First-principles data

A pair made of magnesium replacing aluminum and titanium replacing aluminum in wurtzite AlN in No. 186 (charge -1, spin 1/2, about Cs symmetry, nucleus: Al with 4 N at 1.85 to 1.90 Å, 3.18 Å from the atom with the most spin, mean of 2 alike) was studied in r2SCAN on HSE06 geometries (remark: the isotropic part lacks core polarization), where its isotropic hyperfine parameter a for ²⁷Al equals 13.4 MHz and its ²⁷Al dipolar hyperfine coupling b (A_∥ = a_iso + 2b) equals 1.01 MHz. A pair made of oxygen replacing carbon and sulfur replacing carbon in 4H-SiC (charge-state-specific ground-state geometry) was studied in DFT-r2SCAN (remark: not checked against measurements), where its algebraically smallest eigenvalue of P_ij, the elastic dipole tensor, in the 0 charge state (positive if the crystal expands) equals 8.4 eV, its intermediate principal elastic dipole component, charge 0 (sign convention: positive = expansive) equals 20.2 eV and its largest principal value of the elastic dipole tensor in charge state 0 (positive for lattice expansion) equals 34.7 eV. Within r2SCAN-D4/SMD//B3LYP-D4, the aqueous oxidation of the Si-Si bond of Si(OH)2-Si on an edge of a ten-atom cage cut from silicon and capped with H, as on a (100) face (a cluster model of silicon) by H2SO5 (3 further explicit waters, etchant at 1 mol/L, its parts already together, multistep oxidation) (remark: this method missed its lab check) is found to have a Gibbs free energy barrier at 25 °C (largest rise from the reactants or any preceding minimum) of 62.8 kJ/mol and a log10 of the Eyring rate constant per bond (s⁻¹) at 25 °C and 1 M preassociated etchant of 1.8. Within LAK on r2SCAN geometries, an O atom (bonded to 2 In and 2 Zn; 3.62 Å from the defect) at an O vacancy holding one H (charge -1; as H on metal; the missing O was bonded to 3 In and 2 Zn; nearest metals In at 1.8 Å, Zn at 2.1 Å, In at 2.3 Å, In at 2.8 Å and Zn at 2.9 Å) in non-crystalline In-Zn oxide of metal composition In:Zn = 1:2 (remark: such values missed their lab check; a learned potential made the glass; it may ionize in a larger cell; metals trap two of the electrons, and in HSE06 such forms are almost never as stable as charge +1) is found to have a NQCC C_Q for ¹⁷O of 1.25 MHz. Within DFT-HSE06, interstitial Ti in zinc-blende BP in F-43m (charge +1, 3 unpaired electrons) is found to have a direction-independent on-site spring constant k of titanium of 30.2 eV/Å². Within optB88-vdW//rev-vdW-DF2, the reaction Rh(C2H4)2(acac)* + O* → Rh(CH3C(O)CHC(CH2)O)(C2H4)2* + OH* on Rh(111) precovered with 7.6 O per nm² (1.57 nm² cell, acac: acetylacetonate) (remark: the same calculation in rev-vdW-DF2 missed its lab check on clean surfaces' barriers; the layer has a lower arrangement that the search missed; the layer rearranges into a higher form than its reference, and a lower one may exist; the search may have missed a lower arrangement of the layer; it binds differently on the clean surface; the clean surface's cell may differ in width) is found to have a change in apparent activation energy relative to the clean surface, both measured from the gas phase of 1.87 eV. Within r2SCAN on HSE06 geometries, a pair made of tin replacing silicon and the sodium interstitial in quartz (SiO2) in No. 154 (charge 0, spin 1/2, about C1 symmetry, nucleus: O with 1 Si at 1.59 Å and 1 Sn at 1.99 Å, 1.99 Å from the atom with the most spin) is found to have a ¹⁷O quadrupole coupling constant of 3.90 MHz and a spin density integrated over the atom's Voronoi cell of 0.167 electrons. Within optB86b-vdW on r2SCAN geometries, the lithium interstitial in W2C in No. 162 (remark: not checked against measurements) is found to have a solution energy of Li relative to bulk Li of 2.62 eV. Within LAK on r2SCAN geometries, an In atom (bonded to 4 O and 1 H; to 5 O without the defect; 2.00 Å from the defect) at an O vacancy holding one H (charge +1; as H on metal; the missing O was bonded to 3 In and 1 Zn; nearest metals In at 2.2 Å, In at 2.3 Å, Zn at 2.7 Å, In at 2.7 Å and Zn at 3.6 Å) in amorphous oxide with a metal composition of In:Ga:Zn = 10:1:1 (remark: such values missed their lab check, which had only other elements; a learned potential made the glass) is found to have a nuclear quadrupole interaction constant C_Q(¹¹⁵In) of 138 MHz. a Si vacancy with added H near the interface of SiO2 on Si(001) (model 2) (at a depth of 2.7 Å in the Si from interface 1) was studied in DFT-HSE06 (remark: one site in one model; this method missed its lab check), where its 0/-1 CTL with respect to the VBM of Si equals 0.56 eV. The band of the Mo-O stretch of O bonded to Mo (one mode per cell) at the reacting site after the step MoO2Cl2 → MoO2Cl* + Cl* on bare β-Ga2O3(010) (1.4 nm² cell) was studied in r2SCAN+rVV10 (remark: such values missed their lab check in r2SCAN+rVV10; other bonds also changed, which the equation doesn't show; the product may have lower forms), where its vibrational frequency in the harmonic approximation equals 1039 cm⁻¹. aqueous Si-O scission with OH⁻ as the etching species (Si(OSiH3)F2-OSiH3 cluster for SiO2) (1 M etchant, 4 more waters treated explicitly, associative channel) was studied in ωB97M-V/SMD//B3LYP-D4 (remark: this method missed its lab check), where its gas-phase electronic term ΔE‡_gas of the Gibbs energy of activation at 25 °C equals 46.1 kJ/mol, its continuum solvation contribution to ΔG‡ at 25 °C equals 26.2 kJ/mol, its ΔZPVE term in ΔG‡ (25 °C) equals -5.8 kJ/mol, its thermal enthalpy part of the Gibbs energy barrier at 25 °C equals -1.9 kJ/mol and its −TΔS‡ at 25 °C equals 3.0 kJ/mol. Within RPBE//rev-vdW-DF2, AlClI3 adsorbed on Al/Cu-terminated θ-CuAl2(101) (remark: the same calculation in rev-vdW-DF2 missed its lab check; some starts fell apart, so it may be short-lived) is found to have an E_f (vs. Al(s), HCl(g), HI(g), H2(g)) of -4.20 eV. Within RPBE ΔSCF on r2SCAN+rVV10 geometries, an N atom (bonded to 2 C and Hf) of intact adsorbed HfCp(NMe2)3 on bare Ta(110) (coverage 0.81 per nm²) (remark: not checked against measurements; partly dissociated, with a bond stretched by over 18%; the hole is probably overscreened in this small cell; a charge-transfer final state, so the main line may lie higher) is found to have a core-level N 1s binding-energy shift (relative to N bonded to 2 C and Hf in gaseous HfCp(NMe2)3, a mean over 3 such atoms, after adding the adsorbate-free surface's work function) of 0.09 eV. Within PBEsol on rescaled r2SCAN geometries, a freestanding 1.28 nm thick membrane with (100) surface orientation, made of NiSi in No. 62 (20 atomic layers, Si termination top and bottom, bulk-truncated d_12(Si–Ni) = 0.87 Å, ordered N adatoms (5.4 nm⁻²) on the top face only) (remark: partly reconstructed from the ideal cut; functionals differ widely on its moments) is found to have a density of states at the Fermi energy per conductor atom of 0.476 states/(eV atom). A Zn atom (bonded to 4 O at 1.94 to 2.12 Å) in amorphous oxide with a metal composition of In:Ga:Zn = 2:3:1 (pristine, quenched model 6) was studied in HSE06 on r2SCAN geometries (remark: such values missed their lab check; a learned potential made the glass), where its nuclear quadrupole coupling constant C_Q of ⁶⁷Zn equals 24.1 MHz.